Computed values

At the PBEsol level, TiPd (space group P4/nmm) (remark: doubtful) shows a mean Fermi velocity ⟨vF⟩ of 2.382 10⁵ m/s.
According to PBEsol, MgIn3 (space group Pm-3m) (remark: doubtful) has a mean Fermi velocity ⟨vF⟩ of 12.61 10⁵ m/s.
According to LDA, Ta2WTi (space group Fm-3m) (remark: doubtful) has a mean Fermi velocity ⟨vF⟩ of 4.928 10⁵ m/s.
According to HSE06, ordered YIn0.5Al0.5 (space group Amm2) (remark: doubtful) has a mean Fermi velocity ⟨vF⟩ of 3.132 10⁵ m/s.
According to HSE06, Pd3Ag (space group Pm-3m) (-1.5% biaxial strain in the (001) plane) (remark: doubtful) has a mean Fermi velocity ⟨vF⟩ of 3.922 10⁵ m/s.
According to HSE06, La2AgMg (space group Amm2) has a mean Fermi velocity ⟨vF⟩ of 2.878 10⁵ m/s, a Voigt–Reuss–Hill shear modulus of 15.51 GPa, a polycrystalline Young's modulus (Hill) of 40.40 GPa, a Poisson's ratio (Voigt–Reuss–Hill average) of 0.302, a longitudinal acoustic velocity (polycrystalline average) of 3.101 km/s and a speed of sound (shear waves, polycrystal) of 1.652 km/s.
At the PBEsol level, Hg2Zn (space group P-3m1) (remark: doubtful) shows a mean Fermi velocity ⟨vF⟩ of 11.98 10⁵ m/s.
According to LDA, MgNbPt2 (space group P4/mmm) (remark: doubtful) has a mean Fermi velocity ⟨vF⟩ of 6.075 10⁵ m/s.
According to rev-vdW-DF2, Lu3Zr (space group Pm-3m) (remark: doubtful) has a mean Fermi velocity ⟨vF⟩ of 2.667 10⁵ m/s.
At the HSE06 level, Sc2RuNi (space group P4/mmm) (at 10 GPa) (remark: doubtful) shows a mean Fermi velocity ⟨vF⟩ of 4.738 10⁵ m/s.
According to LDA, InZn2Sn (space group Fm-3m) (remark: doubtful) has a mean Fermi velocity ⟨vF⟩ of 10.51 10⁵ m/s.
According to r2SCAN, L12 TiPd3 (space group Pm-3m) (+1.5% biaxial strain in the (111) plane) has a mean Fermi velocity ⟨vF⟩ of 2.197 10⁵ m/s, a strain energy per atom of 7.708 meV atom⁻¹ and an average in-plane normal stress (+ tensile, − compressive) of 5.395 GPa.
According to BEEF-vdW, MgLuY (space group I4mm) (on the lattice of MgLaY) has a mean Fermi velocity ⟨vF⟩ of 2.046 10⁵ m/s.
At the SCAN level, HfPtCu2 (space group P4/mmm) (remark: doubtful) shows a mean Fermi velocity ⟨vF⟩ of 3.432 10⁵ m/s.
According to PBEsol, TiPtNiZn (space group I-4m2) (-1.5% uniaxial strain along [100]) has a mean Fermi velocity ⟨vF⟩ of 1.545 10⁵ m/s, a strain energy per atom of 0.627 meV atom⁻¹ and an applied uniaxial stress (σ > 0 for tension) of -1.061 GPa.
At the r2SCAN+rVV10 level, CdNbNi2 (space group P4/mmm) (same cell size and shape as CdNbPt2) (remark: doubtful) shows a mean Fermi velocity ⟨vF⟩ of 3.757 10⁵ m/s.